## a bilayer of GaSe-type GaInSe2 (Se-Ga-In-Se from the bottom) in AbbA BccB stacking, sites lettered from the bottom, anions in capitals
rev-vdW-DF2 results
remark: not checked against measurements; sensitive to the choice of valence shells
interlayer spacing between the facing atomic planes: 3.095 Å

## 4H-SiC [P6_3mc, #186], (C_i–Sc_Si) defect complex, 4H polytype, charge 0, spin 1/2, on the quasi-cubic site of Si, about Cs symmetry, nucleus: Si with 4 C at 1.75 to 1.86 Å, 2.82 Å from the atom with the most spin
hybrid DFT (HSE06) results
remark: the isotropic part lacks core polarization
isotropic ²⁹Si hyperfine coupling a: -83.5 MHz
axial ²⁹Si hyperfine coupling b (A∥ = a + 2b): -12.6 MHz

## hexagonal TaN [P-6m2, #187], freestanding 1.3 nm thick membrane with (0001) surface orientation, made, 9 atomic layers, both faces Ta-terminated, with 6.7 H atoms/nm² adsorbed in an ordered layer on the top face
DFT (r2SCAN) results
relaxed interlayer spacing (layers 1 and 2 from the top): 1.453 Å
relaxed interlayer spacing (layers 2 and 3 from the top): 1.430 Å
relaxed interlayer spacing (layers 3 and 4 from the top): 1.443 Å

## hydroxylated m-ZrO2(001), OH_br density = 7.5 nm⁻² (br = bridging), reaction O-H* + O-Hf(C5H5)(NMe2)2* → (O)2Hf(C5H5)(NMe2)* + HNMe2 (later ligand exchange; following O-H* + HfCp(NMe2)3 → O-Hf(C5H5)(NMe2)2* + HNMe2; the grafted Hf is bonded to two O and one OH of the surface), 1.07 nm² cell
HSE06-D3(BJ)//r²SCAN+rVV10 results
remark: r2SCAN+rVV10 missed its lab check on barriers; the path ends above the lowest product, and the step's own rise may be far lower
overall barrier (largest rise from any state to a later one, desorption included): 0.87 eV

## vapor-phase conversion of IrH(PF3)3 into IrH(SiH2Cl)Cl(PF3)3 via SiH2Cl2 oxidative addition
transition-state theory with Eckart tunneling on ωB97M-V//ωB97X-D3(BJ) results
remark: this method missed its lab check on rates; may be far slower at low pressure
log10 of the rate constant in cm³ molecule⁻¹ s⁻¹ (100 °C, high-pressure limit): -18.6
log10 of the rate constant in cm³ molecule⁻¹ s⁻¹ (200 °C, high-pressure limit): -18.2
log10 of the rate constant in cm³ molecule⁻¹ s⁻¹ (300 °C, high-pressure limit): -17.8
log10 of the rate constant in cm³ molecule⁻¹ s⁻¹ (400 °C, high-pressure limit): -17.6

## amorphous phase of Ta2O5, reaction Ta-O + CH3OH → Ta-OCH3 + H-O of one molecule with one Ta-O bond, at one 1.84 Å bond picked as typical, with the attacked Ta bonded to 6 O, and the leaving O to 2 Ta at an angle of 145° to the bond
transition-state theory on r²SCAN+rVV10 results
remark: not checked against measurements; a learned potential made the glass; other bonds change too; may be several orders of magnitude too high; the search is unsure in glasses with a metal; rough, as the saddle's unstable mode wasn't resolved; the attacked bond doesn't fully break; includes a lasting rearrangement of the glass; a higher saddle may lie on the way; the search may have missed a lower form; no tunnelling or back reaction
log10 of the rate per bond in s⁻¹ (in equilibrium with the gas at 1 bar, 25 °C): -28.4

## SiFI adsorbed on the Co/Si-terminated CoSi2(110) surface
rev-vdW-DF2 results
net Bader charge on the adsorbate: 0.08 e
work function change on adsorption (one adsorbate per 1.21 nm²): -0.07 eV
highest harmonic wavenumber of the adsorbate: 841 cm-1

## amorphous phase of Al2SiO5, reaction Al-O + NH3 → Al-NH2 + H-O of one molecule with one Al-O bond, at one 1.8 Å bond picked as typical, with the attacked Al bonded to 4 O, and the leaving O to 3 Al at angles of 123° and 127° to the bond
r²SCAN+rVV10 results
remark: a learned potential made the glass; other bonds change too; the attacked bond doesn't fully break
zero-point correction to the transition-state energy (relative to the free gas and the empty glass): 0.09 eV
zero-point correction to the reaction energy (from the free gas and the empty glass): 0.17 eV

## bare Rh(111), Cl atom (bonded to Ga) of intact adsorbed GaCl3, coverage 1.01 per nm²
PBEsol ΔSCF on r²SCAN+rVV10 geometries results
remark: its lab check passed, but had no case like this; at best metastable, as a reacted form is lower; a charge-transfer final state, so the main line may lie higher
core-level Cl 2p3/2 binding energy (from the Fermi level, calibrated to one measured line): 197.92 eV

## elementary step TiF4* → TiF3* + F* on the Al-terminated (110) surface of Al3Ti at a preadsorbed Al coverage of 17.1 nm⁻², 1.4 nm² cell
harmonic transition-state theory on r²SCAN+rVV10//rev-vdW-DF2 results
remark: the same calculation in rev-vdW-DF2 missed its lab check on clean surfaces' barriers; a structure isn't fully relaxed; DFT didn't follow the whole path; may be too fast, as any rise to the separated fragments isn't counted
log10 of the forward rate constant in s⁻¹ (200 °C): 11.0
log10 of the forward rate constant in s⁻¹ (300 °C): 11.2
log10 of the forward rate constant in s⁻¹ (400 °C): 11.3
log10 of the reaction probability per collision from the gas (300 °C): 0.0

## Ga2O3 (amorphous), Ga atom (bonded to 4 O; 3.47 Å from the defect) at interstitial H (charge -1; as H on metal; nearest metals Ga at 1.6 Å, Ga at 1.9 Å, Ga at 2.9 Å, Ga at 3.0 Å and Ga at 3.4 Å)
HSE06 on r²SCAN geometries results
remark: such values missed their lab check; a learned potential made the glass; usually not the lowest form at this charge; includes a lasting rearrangement of the glass
quadrupole coupling C_Q of ⁷¹Ga: 20.8 MHz

## wurtzite AlN [P63mc], Ru on Al's site, charge -2, 3 unpaired electrons, no free-carrier scattering, 1e20 defects/cm³, averaged over directions
PBEsol (partly with r²SCAN force constants) + T-matrix and Boltzmann transport results
remark: the same calculation in r2SCAN missed its lab check on dopants that give free carriers; the defect's scattering is probably a little low; leaves out scattering by the defect's spin or reorientation
lattice thermal conductivity at 300 K (free paths limited by boundaries to 20 nm): 24.4 W/(m K)
lattice thermal conductivity at 300 K (free paths limited by boundaries to 100 nm): 45.2 W/(m K)
lattice thermal conductivity at 300 K (free paths limited by boundaries to 1000 nm): 65.6 W/(m K)

## an O vacancy with added H near the interface of SiO2 on the polar faces of GaN, 1.2 Å into the amorphous SiO2 from interface 1, the Ga face, (0001), of GaN against SiO2
hybrid DFT (HSE06) results
remark: one site in one model; the passivant doesn't stay bonded at the defect; includes a wider rearrangement of the stack; not checked against measurements
passivation reaction energy (negative if exothermic) exchanging atoms with H2 molecules (Fermi level at mid-gap of GaN): -0.25 eV

## adsorbed H2O on Al-terminated NiAl(100)
rev-vdW-DF2 results
zero-point energy change on adsorption: 0.07 eV
net Bader charge on the adsorbate: -0.16 e
work function change on adsorption (one adsorbate per 1.0 nm²): -0.39 eV
highest harmonic wavenumber of the adsorbate: 3436 cm-1

## o-HfO2 [Pca2_1, #29], (V_O–Ti_Hf) defect complex, charge +1, spin 1/2, on the O site with 4 Hf at a mean 2.18 Å, about C1 symmetry, nucleus: Ti with 6 O at 1.91 to 2.30 Å, part of the defect and with the most spin
r²SCAN on HSE06 geometries results
remark: not checked against measurements; the electron may be partly the host's own
quadrupole coupling eQVzz/h of ⁴⁷Ti: -7.86 MHz

## the gas-phase ligand exchange Pt(CH3)2(cod) + Zn(C2H5)2 → Pt(C2H5)(CH3)(cod) + Zn(C2H5)(CH3), cod: 1,5-cyclooctadiene
ωB97M-V//ωB97X-D3(BJ) results
remark: not checked against measurements
reaction enthalpy at 298 K: -11.9 kJ/mol
Gibbs energy of reaction at 100 °C and 1 bar: -12.1 kJ/mol
Gibbs energy of reaction at 200 °C and 1 bar: -12.1 kJ/mol
Gibbs energy of reaction at 300 °C and 1 bar: -12.1 kJ/mol
Gibbs energy of reaction at 400 °C and 1 bar: -12.1 kJ/mol

## the product complex of the gas-phase protolysis ScCp3 + CH3OH → Sc(CH3O)Cp2 + CpH, singlet
ωB97X-D3(BJ) results
entropy at 298 K and 1 bar relative to the separated reactants: -136.6 J/(mol K)
total Hirshfeld charge on the first reactant's atoms: 0.23 e

## Cp adsorbed on Si-terminated NiSi2(111) precovered with 7.8 O per nm², 1.15 nm² cell
optB88-vdW//rev-vdW-DF2 results
remark: the same calculation in rev-vdW-DF2 missed its lab check on clean surfaces; the layer has a lower arrangement that the search missed; the search may have missed a lower arrangement of the layer; may include a further rebuilding of the surface
formation energy (against CH4(g) and H2(g)): 5.14 eV
change in adsorption energy from the clean surface (positive if weaker): 0.04 eV

## product complex for the gas-phase ligand-exchange reaction NiCl2 + SiH2I2 → NiClI + SiH2ClI, triplet
ωB97M-V//ωB97X-D3(BJ) results
remark: not checked against measurements
enthalpy at 298 K relative to the separated reactants: -77.0 kJ/mol

## amorphous Ga-Zn oxide (Ga:Zn = 1:5), O atom (bonded to 4 Zn; 3.41 Å from the defect) at interstitial H (charge +1; as a hydroxyl; nearest metals Zn at 2.4 Å, Zn at 2.4 Å, Zn at 2.5 Å, Zn at 2.6 Å and Zn at 2.8 Å)
HSE06 on r²SCAN geometries results
remark: such values missed their lab check; a learned potential made the glass; includes a lasting rearrangement of the glass; the sign means little, as η is near 1
quadrupole coupling C_Q of ¹⁷O: 2.06 MHz

## Si2H6* dissociation to SiH3SiH2* + H* over Si-terminated HfSi(210) (lattice constants b < c < a)
harmonic transition-state theory on optB88-vdW//rev-vdW-DF2 results
remark: the same calculation in rev-vdW-DF2 missed its lab check on barriers; an adsorbate has partly split
log10 of the forward rate constant in s⁻¹ (200 °C): 8.6
log10 of the forward rate constant in s⁻¹ (300 °C): 9.5
log10 of the forward rate constant in s⁻¹ (400 °C): 10.1
log10 of the backward rate constant in s⁻¹ (300 °C, per site at unit coverages): 7.9

## stibnite Sb2S3, Si_i
DD-RSH-CAM results
distance from the Si atom to its nearest neighbour, S (charge +4): 2.08 Å
distance from the Si atom to its nearest neighbour, S (charge +2): 2.10 Å
distance from the Si atom to its nearest neighbour, S (charge 0): 2.11 Å

## SiF3-OAl(OH)3⁻ Si-O bond cleaved by H3PO4 in water (cluster model of Al silicate), 3 further explicit waters, etchant at 1 mol/L, associative path
ωB97M-V/SMD//B3LYP-D4 results
remark: this method missed its lab check; includes the metal's uptake of water; the metal may hold too few waters; forms with a further bridge, which can be much lower, were left out
electronic energy of the reactant complex relative to the separated reactants: -82.5 kJ/mol
electronic energy of the first transition state relative to the separated reactants (Si-O forms): -75.9 kJ/mol
electronic energy of the first intermediate relative to the separated reactants (adduct): -102.9 kJ/mol
electronic energy of the second transition state relative to the separated reactants (H transfer): -57.2 kJ/mol
electronic energy of the second intermediate relative to the separated reactants (adduct): -81.0 kJ/mol
electronic energy of the third transition state relative to the separated reactants (Si-O forms): -60.7 kJ/mol

## α-Al2O3 [R-3c, #167], (V_Al–Zn_Al) defect complex, charge -1, spin 3/2, about C1 symmetry, nucleus: O with 3 Al at 1.87 to 1.94 Å, with the most spin
r²SCAN on HSE06 geometries results
remark: the ground state is unsure
quadrupole coupling eQVzz/h of ¹⁷O: -11.3 MHz
net spin on the atom (in its Voronoi cell): 0.701 electrons

## amorphous Ga-Zn oxide (Ga:Zn = 1:2), Ga atom (bonded to 4 O at 1.84 to 1.91 Å), defect-free, quenched sample 5
HSE06 on r²SCAN geometries results
remark: such values missed their lab check; a learned potential made the glass; the sign means little, as η is near 1
quadrupole coupling C_Q of ⁷¹Ga: 15.8 MHz

## the aqueous cleavage of the Sc-O bond of Sc(OH)2(H2O)-OSi(OH)3 (a cluster model of a silicate of Sc) by acid hydrolysis with H3O⁺, 3 further explicit waters, etchant at 1 mol/L, hydrolysis
ωB97M-V/SMD//B3LYP-D4 results
remark: this method missed its lab check; the change with temperature is unreliable; the metal has fewer neighbors than in many solids, so may react far more easily than its film; the metal may hold too few waters; ωB97M-V's barriers on metals are below measured ones; forms with a further bridge, which can be much lower, were left out
Gibbs energy barrier at 80 °C (largest rise from the reactants or any minimum reached first): 60.6 kJ/mol
log10 of the Eyring rate per bond in s⁻¹ (80 °C, 1 mol/L of etchant): 3.9
Gibbs energy barrier at 160 °C (largest rise from the reactants or any minimum reached first): 63.0 kJ/mol
log10 of the Eyring rate per bond in s⁻¹ (160 °C, 1 mol/L of etchant): 5.4

## α-cristobalite SiO2(101) surface with 4.9 single silanol groups per nm², band of the C-H stretch of CH bonded to two C and Ru (5 modes per cell) at the reacting site after the step O-H* + RuCpEt(CO)2 → O-Ru(C5H5)(CO)2* + C2H6, 1.6 nm² cell
DFT-PBEsol results
remark: the product may have lower forms
mean length of the stretching bonds: 1.091 Å

## amorphous InGaZnO4 surface model (OH coverage = 6.9 nm⁻²), band of the Ga-O stretch of OH bonded to Ga (one mode per cell) at the reacting site after the step O-H* + SiMe3(NMe2) → O-SiMe3* + HNMe2, 1.2 nm² cell
r²SCAN+rVV10 results
remark: not checked against measurements; one small patch, and a learned potential made the glass; the product may have lower forms
infrared intensity (per cell, field normal to the surface): 9.2 km/mol

## wurtzite GaN [P63mc], Si on Ga's site next to interstitial F, charge 0, Cs symmetry, local vibrational mode: the 10th highest of 10 found about its light atoms, in a phonon gap
DFT (r2SCAN) results
remark: further local modes may be missing
share of the mode's kinetic energy (on the defect's F): 0.57
share of the mode's kinetic energy (on an N 1.83 Å from the defect's Si, the higher in share of 2 such): 0.07
share of the mode's kinetic energy (on an N 1.83 Å from the defect's Si, the lower in share of 2 such): 0.07
share of the mode's kinetic energy (on the defect's Si): 0.04
angle of the motion from the c axis (for the defect's F): 89 degrees

## amorphous phase of In-Ga-Zn-O with 3:1:1 cation stoichiometry, In atom (with a share of the trapped electrons; neighbours O at 2.03, 2.10 and 2.21 Å; nearest metal In at 2.71 Å; 3.85 Å from the defect) at interstitial H (charge -1; as a hydroxyl; nearest metals Zn at 2.4 Å, Zn at 2.7 Å, In at 2.7 Å, In at 2.9 Å and In at 2.9 Å)
DFT (r2SCAN) results
remark: not checked against measurements; a learned potential made the glass; metals trap two of the electrons, and in HSE06 such forms are almost never as stable as charge +1; includes a lasting rearrangement of the glass; without the cell's charged background, about 0.2 eV higher per unit of positive charge; with the core hole its sign may differ
initial-state In 1s binding-energy shift (relative to its element's mean in the defect-free film): 0.31 eV
initial-state In 1s binding-energy shift (relative to the same atom without the defect): 0.45 eV

## ZrCl4 on bare beta-Si3N4(10-10), coverage 0.76 per nm², intact
r²SCAN+rVV10 results
remark: the gap nearly closes, so it's sensitive to the cell and method; at best metastable, as a reacted form is lower in r2SCAN+rVV10
deformation energy of the surface: 0.26 eV
deformation energy of the adsorbate: 0.13 eV
interaction energy of the deformed adsorbate and surface: -1.17 eV
nonlocal dispersion term of the adsorption energy: -0.36 eV
zero-point energy change on adsorption: 0.02 eV
highest harmonic wavenumber of the adsorbate: 450 cm-1

## bare Au(111) substrate, ordered monolayer of the carboxylic acid C13H10O2 (R-COOH → RCOO* + ½ H2, R = biphenyl-4-yl), 4.58 molecules per nm², 2 per cell
r²SCAN+rVV10 on rev-vdW-DF2 geometries results
remark: this kind of calculation missed its lab check; such changes were mostly too negative; without the herringbone reconstruction
change in work function on coating: -1.05 eV